Calculated properties

1. Pm-3m BaNbO3(111)/P63/mmc InGaO3(0001): r2SCAN+rVV10 with HSE06 band edges (remark: this method failed a lab check: a barrier's change between two metals on one substrate) electron barrier -0.20 eV, hole barrier 3.50 eV
2. Sb on GaSb(110): r2SCAN with HSE06 band edges (remark: this method failed a lab check: a barrier's change between two contacts on one III–V crystal; this method failed a lab check: a barrier's change between two nitrides or other such compounds on Si or Ge) electron barrier 0.17 eV, hole barrier 0.37 eV; vs expt.: Sb on GaSb: Schottky barrier for electrons = 0.42 eV (300 K, n-type, highest reported value)
3. I41/amd Sn(100) on F-43m DyNiSb(110): r2SCAN+rVV10 with HSE06 band edges (remark: this method failed a lab check: a barrier's change between two metals on one substrate; 4f levels left out) electron barrier 0.32 eV, hole barrier 0.11 eV
4. Fm-3m TiN(100)/I-42d CdSiAs2(101): r2SCAN+rVV10 with HSE06 band edges (remark: this method failed a lab check: a barrier's change between two metals on one substrate) electron barrier 0.61 eV, hole barrier 0.85 eV
5. Hf4CuSi4/Si(110) stack: r2SCAN with HSE06 band edges (remark: this method failed its lab check) electron barrier 0.26 eV, hole barrier 0.86 eV
6. TaS2/3C-SiC(100) stack: r2SCAN with HSE06 band edges (remark: this method failed its lab check) electron barrier -0.14 eV, hole barrier 2.36 eV
7. monolayer PdSe2 on TaN(110): r2SCAN+rVV10 with HSE06 band edges (remark: the sheet didn't stay whole; this method failed a lab check: a barrier's change between two contacts, against spectra) electron barrier 1.411 eV, hole barrier 0.834 eV
8. TaV2/ZnTe(001) stack: r2SCAN with HSE06 band edges (remark: this method failed its lab check) electron barrier 1.59 eV, hole barrier 0.37 eV